DFT results

rev-vdW-DF2 run on reaction HCOOH* → HCO* + OH* on Ru(0001) precovered with 1.3 dmpd per nm², 1.59 nm² cell, dmpd: 2,4-dimethylpentadienyl (remark: not checked against measurements; an adsorbed state may be short-lived) finished: reaction energy (each species adsorbed separately) = -0.49 eV
harmonic transition-state theory on rev-vdW-DF2 run on the reaction Al(CH3)* + H* → Al* + CH4* on Al-terminated NiAl(100) (remark: this method missed its lab check on barriers) finished: log10 of the forward rate constant in s⁻¹ (200 °C, per site at unit coverages) = -7.3, log10 of the forward rate constant in s⁻¹ (300 °C, per site at unit coverages) = -3.8, log10 of the forward rate constant in s⁻¹ (400 °C, per site at unit coverages) = -1.3, log10 of the backward rate constant in s⁻¹ (300 °C, per site at unit coverages) = -0.7
r2SCAN+rVV10 run on α-PbO2-type TiO2 with 1 V for Ti and 1 N for O in 16 formula units, lowest arrangement found, stress-free, space group P1 (remark: not checked against measurements; the α-PbO2-type cell's phonons weren't tested) finished: mean bond length of Ti = 1.941 Å, effective coordination number of Ti = 5.5, mean bond length of V = 1.824 Å, effective coordination number of V = 4.4
r2SCAN+rVV10 run on a single Co adatom on one layer of pseudomorphic Pt on Ir(111) (remark: not checked against measurements; the added element's arrangement is assumed) finished: hopping diffusion barrier in the easiest direction = 0.127 eV
DFT-r2SCAN run on ZrSi2 [Cmcm], off-center N_Si, Wyckoff 4c site of Si, shortest interatomic distance 2.39 Å (to Si) (remark: not checked against measurements; only metastable, as the same atoms are lower as a pair) finished: formation energy relative to that of N's most stable site (extreme Zr-rich limit, where a native defect costs no energy) = 0.17 eV, formation energy relative to that of N's most stable site (extreme Si-rich limit, where a native defect costs no energy) = 2.33 eV, formation energy relative to that of N's most stable site (chemical potentials midway between their two extremes) = 0.17 eV
HISS run on Al vacancy near the pseudomorphic Al0.5Ga0.5N/GaN(0001) interface, GaN (000-1) N-face against Al0.5Ga0.5N, interface 2, 3.5 Å into Al0.5Ga0.5N, site bonded to 4 N (remark: one site in one model; the defect moves or rebonds away from this site; not converged with the cell's size; the same calculation in HSE06 missed its lab check) finished: effective correlation energy U (charge +3) = 0.92 eV
PBEsol ΔSCF on r2SCAN+rVV10 geometries run on clean Pd(111), C atom (in C2H5; bonded to 3 H and C; one of 2 alike) of reacted AlEt3 (split into C2H5Al (on Pd) and 2 × C2H5 (on Pd)), at a coverage of 0.95/nm² (remark: not checked against measurements; other products may be lower) finished: core-level C 1s binding-energy shift (relative to C bonded to 3 H and C in gaseous AlEt3, after adding the adsorbate-free surface's work function) = -1.10 eV
PW6B95-D3(BJ)//ωB97X-D3(BJ) run on gas-phase ligand exchange via proton transfer ReCl5 + (CH3)2NNH2 → Re(CH3N(CH3)NH)Cl4 + HCl (remark: the same calculation in ωB97M-V missed its lab check on transition metals' reaction enthalpies; strong spin-orbit coupling is left out) finished: reaction enthalpy at 298 K = -71.5 kJ/mol
PBEsol with a finer k-mesh on r2SCAN+rVV10 geometries run on a shorted capacitor of polar (Pca21) Hf0.5Zr0.5O2 (001) between Mo(110) electrodes, 8 cation planes thick, ordered alloy, bcc Mo strained to fit the film, abrupt single-domain model, polarization counted from cubic fluorite, with Ru in place of the metal of the electrode's first plane at its top interface, polarized away from the top interface (remark: the same calculation in HSE06 missed its lab check) finished: electron barrier (interface that the polarization points away from) = 1.60 eV, electron barrier (interface that the polarization points toward) = 1.28 eV, hole barrier (interface that the polarization points away from) = 2.43 eV, hole barrier (interface that the polarization points toward) = 2.75 eV
r2SCAN+rVV10 run on α-cristobalite SiO2(101) with single silanols (one OH per surface Si) at 4.9 per nm², reaction O-SiH3* + H2O2 → O-SiH2(OH)* + H2O (oxidant's insertion; following O-H* + SiH3(NiPr2) → O-SiH3* + HNiPr2; the grafted Si is bonded to one O of the surface), 1.63 nm² slab cell finished: zero-point correction to the activation barrier (from the adsorbed state) = -0.08 eV
TASK run on interstitial O near SiO2 on Si-strained Si0.75Ge0.25(001), 1.9 Å from interface 1 on the a-SiO2 side, q = +1: 1 Ge + 2 Si neighbours, q = -2: 2 Si neighbours (remark: one site in one model; one charge is only metastable; the same calculation in HSE06 missed its lab check) finished: transition level above valence band of Si0.75Ge0.25 (0/-1) = 1.86 eV
rev-vdW-DF2//r2SCAN+rVV10 run on initially bare hexagonal La2O3(0001) surface with 2 Cl in place of each of 0.8 O per nm², reaction O(surface) + 2 HCl(g) → 2 Cl(surface) + H2O(g), lateral cell area of 1.20 nm² (remark: not checked against measurements) finished: mean reaction energy (from zero up to this coverage) = -2.32 eV